Simulation summary

According to PBE, La(Y) (site 1 of 3) in Y3LuO6 in R3 (1 out of 9) has an a of 5.793 Å, a cell length c of 15.13 Å, a doped-site bond distance d_avg, averaged over the 6 nearest neighbours of 2.446 Å and a per-atom volume change ΔV/V0 of 1.383 %.